Compound  Space group  System  Method  Remark  Result
tetragonal WSi<sub>2</sub>  -  (110) face  the study of adsorption in HSE06 (starting from r2SCAN's structures)  -  energy of hydrogen adsorption with the Heyd–Scuseria–Ernzerhof (HSE06) functional -0.36 eV; energy of chlorine adsorption with the Heyd–Scuseria–Ernzerhof (HSE06) functional -1.23 eV; hydrogen adsorption energy minus chlorine adsorption energy with the HSE06 hybrid functional 0.87 eV
Zr-Sn compound Zr<sub>3</sub>Sn  Cmcm  (010) face  the study of adsorption in HSE06 (starting from r2SCAN's structures)  -  energy of hydrogen adsorption with the Heyd–Scuseria–Ernzerhof (HSE06) functional -0.28 eV
Pd8Zr27N24  R32  (0001) surface  the study of adsorption in HSE06 (starting from r2SCAN's structures)  -  energy of hydrogen adsorption with the Heyd–Scuseria–Ernzerhof (HSE06) functional -0.26 eV; energy of adsorption of OH from the Heyd–Scuseria–Ernzerhof (HSE06) functional 1.19 eV; HSE06-calculated ΔE_H* − ΔE_OH* -1.45 eV
tantalum germanide (TaGe<sub>2</sub>)  P6<sub>2</sub>22  (0001) face  the study of adsorption in HSE06 (starting from r2SCAN's structures)  -  energy of hydrogen adsorption with the Heyd–Scuseria–Ernzerhof (HSE06) functional -0.24 eV; energy of chlorine adsorption with the Heyd–Scuseria–Ernzerhof (HSE06) functional -1.62 eV; hydrogen adsorption energy minus chlorine adsorption energy with the HSE06 hybrid functional 1.38 eV
yttrium aluminum silicide (YAl<sub>2</sub>Si<sub>2</sub>)  P-3m1  (01-11) face  the study of adsorption in HSE06 (starting from r2SCAN's structures)  -  energy of hydrogen adsorption with the Heyd–Scuseria–Ernzerhof (HSE06) functional -0.56 eV
yttrium oxide (Y<sub>2</sub>O<sub>3</sub>)  R-3c  (01-12) face  the study of adsorption in HSE06 (starting from r2SCAN's structures)  -  energy of hydrogen adsorption with the Heyd–Scuseria–Ernzerhof (HSE06) functional 0.86 eV
hafnium tantalum carbide (Hf<sub>3</sub>TaC<sub>4</sub>)  Pm-3m  (100) face  the study of adsorption in HSE06 (starting from r2SCAN's structures)  -  energy of hydrogen adsorption with the Heyd–Scuseria–Ernzerhof (HSE06) functional -0.34 eV
tungsten rhenium silicide (W<sub>5</sub>ReSi<sub>12</sub>)  P2/m  (31-1) face  the study of adsorption in HSE06 (starting from r2SCAN's structures)  -  energy of hydrogen adsorption with the Heyd–Scuseria–Ernzerhof (HSE06) functional -0.63 eV; energy of chlorine adsorption with the Heyd–Scuseria–Ernzerhof (HSE06) functional -1.36 eV; hydrogen adsorption energy minus chlorine adsorption energy with the HSE06 hybrid functional 0.73 eV
manganese titanium oxide (MnTi<sub>2</sub>O<sub>6</sub>)  P4<sub>2</sub>/mnm  (110) face  the study of adsorption in HSE06 (starting from r2SCAN's structures)  -  energy of hydrogen adsorption with the Heyd–Scuseria–Ernzerhof (HSE06) functional -2.76 eV
Hf<sub>2</sub>AlN MAX phase  P6<sub>3</sub>/mmc  (10-10) face  the study of adsorption in HSE06 (starting from r2SCAN's structures)  -  energy of hydrogen adsorption with the Heyd–Scuseria–Ernzerhof (HSE06) functional -0.79 eV; energy of nitrogen adsorption with the Heyd–Scuseria–Ernzerhof (HSE06) functional -2.00 eV; hydrogen adsorption energy minus nitrogen adsorption energy with the HSE06 hybrid functional 1.21 eV
Nb<sub>5</sub>SbSe<sub>3</sub>  Cm  (10-1) face  the study of adsorption in HSE06 (starting from r2SCAN+rVV10's structures)  on one of two sides that nearly tie  energy of hydrogen adsorption with the Heyd–Scuseria–Ernzerhof (HSE06) functional -0.06 eV
yttrium iron oxide (Y<sub>3</sub>FeO<sub>6</sub>)  Cmc2<sub>1</sub>  (110) face, slab: large  the study of adsorption in HSE06 (starting from r2SCAN's structures)  -  energy of hydrogen adsorption with the Heyd–Scuseria–Ernzerhof (HSE06) functional -0.27 eV
copper gold telluride (Cu<sub>5</sub>Au<sub>3</sub>Te)  P4/nmm  (001) face  the study of adsorption in HSE06 (starting from r2SCAN's structures)  -  energy of hydrogen adsorption with the Heyd–Scuseria–Ernzerhof (HSE06) functional 0.82 eV; energy of adsorption of CO from the Heyd–Scuseria–Ernzerhof (HSE06) functional -0.58 eV; HSE06-calculated ΔE_H* − ΔE_CO* 1.40 eV
TmTa2Pt15Sn2  I4/mmm  (001) surface  the study of adsorption in HSE06 (starting from r2SCAN's structures)  -  energy of hydrogen adsorption with the Heyd–Scuseria–Ernzerhof (HSE06) functional -0.63 eV; energy of sulfur adsorption with the Heyd–Scuseria–Ernzerhof (HSE06) functional -2.11 eV; hydrogen adsorption energy minus sulfur adsorption energy with the HSE06 hybrid functional 1.48 eV
NiB  P42/nmc  (112) surface  the study of adsorption in HSE06 (starting from r2SCAN's structures)  -  energy of hydrogen adsorption with the Heyd–Scuseria–Ernzerhof (HSE06) functional -0.49 eV; energy of adsorption of CO from the Heyd–Scuseria–Ernzerhof (HSE06) functional -1.17 eV; HSE06-calculated ΔE_H* − ΔE_CO* 0.68 eV
Ni-Cu-Zn-Sn compound Ni<sub>2</sub>Cu<sub>2</sub>Zn<sub>3</sub>Sn  I-42d  (110) face  the study of adsorption in HSE06 (starting from r2SCAN's structures)  -  energy of hydrogen adsorption with the Heyd–Scuseria–Ernzerhof (HSE06) functional -0.40 eV
chalcopyrite-type ZnSiP<sub>2</sub>  -  (110) face, slab: large  the study of adsorption in HSE06 (starting from r2SCAN's structures)  -  energy of hydrogen adsorption with the Heyd–Scuseria–Ernzerhof (HSE06) functional -0.07 eV
Hf4In3C2  P-6m2  (0001) surface  the study of adsorption in HSE06 (starting from r2SCAN's structures)  -  energy of hydrogen adsorption with the Heyd–Scuseria–Ernzerhof (HSE06) functional 0.36 eV
lanthanum platinum arsenide (La<sub>2</sub>Pt<sub>8</sub>As)  Amm2  (010) face  the study of adsorption in HSE06 (starting from r2SCAN's structures)  -  energy of hydrogen adsorption with the Heyd–Scuseria–Ernzerhof (HSE06) functional -1.05 eV
copper germanide (Cu<sub>7</sub>Ge<sub>2</sub>)  P2<sub>1</sub>/m  (010) face  the study of adsorption in HSE06 (starting from r2SCAN's structures)  -  energy of hydrogen adsorption with the Heyd–Scuseria–Ernzerhof (HSE06) functional -0.41 eV; energy of sulfur adsorption with the Heyd–Scuseria–Ernzerhof (HSE06) functional -0.85 eV; hydrogen adsorption energy minus sulfur adsorption energy with the HSE06 hybrid functional 0.44 eV
tantalum niobium tin carbide (TaNb<sub>2</sub>SnC<sub>2</sub>)  P6<sub>3</sub>/mmc  (0001) face  the study of adsorption in HSE06 (starting from r2SCAN's structures)  -  energy of hydrogen adsorption with the Heyd–Scuseria–Ernzerhof (HSE06) functional -1.36 eV
titanium gold boride (Ti<sub>2</sub>AuB<sub>3</sub>)  P-3m1  (0001) face  the study of adsorption in HSE06 (starting from r2SCAN's structures)  -  energy of hydrogen adsorption with the Heyd–Scuseria–Ernzerhof (HSE06) functional 0.24 eV; energy of adsorption of CO from the Heyd–Scuseria–Ernzerhof (HSE06) functional -0.40 eV; HSE06-calculated ΔE_H* − ΔE_CO* 0.64 eV
LiAgGa2O4  Pc  (010) surface, slab: large  the study of adsorption in HSE06 (starting from r2SCAN's structures)  at this coverage  energy of hydrogen adsorption with the Heyd–Scuseria–Ernzerhof (HSE06) functional -0.34 eV
ZnO  F-43m  (110) surface, slab: large  the study of adsorption in HSE06 (starting from r2SCAN's structures)  at this coverage  energy of hydrogen adsorption with the Heyd–Scuseria–Ernzerhof (HSE06) functional 0.47 eV